DFT results

[r2SCAN+rVV10 with independent particles and HSE06's gap, at long wavelengths] I5InSn2 [I4/mcm]: long-wave birefringence by independent particles = 0.112, long-wave refractive index by independent particles = 2.79
[r2SCAN+rVV10] Br6Cs2GePb [P-3m1]: density = 4.65 g/cm³, cohesive energy = 3.09 eV/atom
[DFT-r2SCAN] Hf3N2S [R3m]: density = 12.26 g/cm³, cohesive energy = 6.90 eV/atom, states at Fermi level = 0.128 per eV per atom
[DFT-PBEsol] IrRu [P-6m2]: phonon-limited resistivity at 300 K = 8.0 μΩ cm
[DFT-HSE06] PbSc2Se4 [Pnma]: calculated band gap = 1.99 eV
[DFT-r2SCAN] Ba2PbHfO6 [R-3]: volume = 15.1 Å³/atom
[r2SCAN+rVV10] V3RhH [Pm-3m]: formation energy = -0.19 eV/atom
[r2SCAN+rVV10] RbSbTe2 [R-3m]: formation energy = -0.61 eV/atom
[DFT-r2SCAN] VAl3B4 [R-3m]: net magnetic moment = 0.00 μB/atom
[r2SCAN+U] F6FeLi3 [Fm-3m]: formation energy = -2.76 eV/atom
[DFT-PBEsol] In3Pd2 [P-3m1]: density = 9.44 g/cm³, states at Fermi level = 0.28 per eV per atom
[DFT-r2SCAN] FrO6TaU [P2_1], spin polarization neglected: formation energy = -3.08 eV/atom